We ran HISS on interstitial H near the interface of SiO2 on Si(001) (model 2) (0.1 Å into the Si from interface 2, bonded to 2 Si at charge +1, bonded to 1 Si at charge -1) (remark: one site in one model; one charge is only metastable; its depth differs with its charge; the same calculation in HSE06 missed its lab check) and found that its ε(0/-1) − E_VBM, Si is 1.45 eV.
When nitrogen vacancy near the Si2N2O/Si(001) interface (a-Si2N2O side, 1.7 Å from interface 2, site with 3 Si nearest neighbors) is calculated with HISS (remark: one site in one model; the same calculation in HSE06 missed its lab check), the ε(0/-1) − E_VBM, Si is 1.34 eV.
We ran r²SCAN on a V_O–H complex near the Si(001)/Si4O5N2 interface (0.3 Å into the a-Si4O5N2 from interface 1) (remark: one site in one model; its depth differs with its charge; the same calculation in HSE06 missed its lab check) and found that its ε(0/-1) − E_VBM, Si is 0.69 eV.
When an N vacancy with added 2 H near the interface of Si3N4 on Si(001) (0.1 Å into the Si from interface 1) is calculated with HSE06 (remark: one site in one model; one charge is only metastable; this method missed its lab check), the ε(0/-1) − E_VBM, Si is 1.22 eV.
We ran HISS on a Si vacancy near the interface of HfO2 on Si(001) (0.3 Å into the Si from interface 1, the upper (001) face of Si against HfO2, at a site bonded to 2 O + 2 Si) (remark: one site in one model; a metastable level in HSE06; includes a wider rearrangement of the stack; not converged with the cell's size; the same calculation in HSE06 missed its lab check) and found that its ε(-1/-2) − E_VBM, Si is 1.20 eV.
When an O vacancy near the interface of HfO2 on SiO2 on Si(001) (first SiO2/a-HfO2 interface (no. 2), 1.1 Å inside the HfO2, site coordination 3 Hf) is calculated with HSE06 (remark: one site in one model; not converged with the cell's size; a lower structure may be missing; this method missed its lab check), the ε(+2/0) − E_VBM, Si is 0.98 eV, the E_CBM(Si) − ε(+2/0) is 0.15 eV, the +2/0 CTL referenced to the VBM of amorphous SiO2 is 4.48 eV, the EC − Et (+2/0, a-SiO2) is 2.99 eV, the +2/0 CTL referenced to the VBM of amorphous HfO2 is 4.17 eV and the EC − Et (+2/0, a-HfO2) is 1.38 eV.